Simulation summary

HfO2 (Pca21), Si on Hf's site next to interstitial H, charge 0, spin 1/2, about C1 symmetry, nucleus: O with 1 Si at 1.66 Å and 2 Hf at 2.10 to 2.26 Å, 1.66 Å from the atom with the most spin by DFT-HSE06 (remark: this charge is never the stable one; the electron may be partly the host's own) → principal ¹⁷O hyperfine value (smallest in size) -29.3 MHz, principal ¹⁷O hyperfine value (middle in size) -29.8 MHz, principal ¹⁷O hyperfine value (largest in size) -56.3 MHz, core-polarization part of the isotropic ¹⁷O hyperfine coupling 6.48 MHz
α-quartz germanium(IV) oxide (P3_121), S-for-O substitution (SO), charge +1, spin 1/2, about C1 symmetry, nucleus: O with 2 Ge at 1.75 to 1.76 Å, 2.94 Å from the atom with the most spin by DFT-HSE06 (remark: a lower, rearranged state exists) → principal ¹⁷O hyperfine value (smallest in size) -16.5 MHz, principal ¹⁷O hyperfine value (middle in size) -16.5 MHz, principal ¹⁷O hyperfine value (largest in size) -34.8 MHz, core-polarization part of the isotropic ¹⁷O hyperfine coupling 4.63 MHz
monoclinic zirconium(IV) oxide (P2_1/c), S-for-O substitution (SO), charge +3, spin 1/2, on the O site with 3 Zr at a mean 2.09 Å, about C1 symmetry, nucleus: O with 3 Zr at 2.11 to 2.27 Å and 1 S at 2.20 Å, 2.2 Å from the atom with the most spin by DFT-HSE06 (remark: this charge is never the stable one) → principal ¹⁷O hyperfine value (smallest in size) -7.47 MHz, principal ¹⁷O hyperfine value (middle in size) -8.34 MHz, principal ¹⁷O hyperfine value (largest in size) -71.4 MHz, core-polarization part of the isotropic ¹⁷O hyperfine coupling 17.5 MHz
magnesium monoxide (Fm-3m), Na–N complex (NaMg–NO), charge 0, spin 1, about C2v symmetry, nucleus: O with 6 Mg at 2.09 to 2.11 Å, 3.01 Å from the atom with the most spin, mean of 2 alike by DFT-HSE06 → principal ¹⁷O hyperfine value (smallest in size) 0.99 MHz, principal ¹⁷O hyperfine value (middle in size) 1.43 MHz, principal ¹⁷O hyperfine value (largest in size) 1.47 MHz, core-polarization part of the isotropic ¹⁷O hyperfine coupling -0.16 MHz
corundum (aluminum(III) oxide), Pt-for-Al substitution (PtAl), charge 0, spin 1/2, about C1 symmetry, nucleus: O with 4 Al at 1.82 to 2.01 Å, 4.26 Å from the atom with the most spin by DFT-HSE06 → principal ¹⁷O hyperfine value (smallest in size) -4.36 MHz, principal ¹⁷O hyperfine value (middle in size) -4.45 MHz, principal ¹⁷O hyperfine value (largest in size) -7.87 MHz, core-polarization part of the isotropic ¹⁷O hyperfine coupling 0.76 MHz
A-type lanthanum sesquioxide, O–Zr complex (O_i–Zr_La), charge +2, spin 1/2, about C1 symmetry, nucleus: O with 1 O at 1.33 Å and 4 La at 2.60 to 2.82 Å, 1.33 Å from the atom with the most spin by DFT-HSE06 → principal ¹⁷O hyperfine value (smallest in size) 28.0 MHz, principal ¹⁷O hyperfine value (middle in size) 31.8 MHz, principal ¹⁷O hyperfine value (largest in size) -155 MHz, core-polarization part of the isotropic ¹⁷O hyperfine coupling 49.8 MHz
α-quartz SiO2 (P3221), Cd on Si's site, charge +2, spin 2, about C2 symmetry, nucleus: O with 2 Si at 1.59 to 1.63 Å, 2.47 Å from the atom with the most spin, mean of 2 alike by DFT-HSE06 (remark: a lower, rearranged state exists; the ground state is unsure) → principal ¹⁷O hyperfine value (smallest in size) 3.27 MHz, principal ¹⁷O hyperfine value (middle in size) 3.37 MHz, principal ¹⁷O hyperfine value (largest in size) -10.9 MHz, core-polarization part of the isotropic ¹⁷O hyperfine coupling 3.92 MHz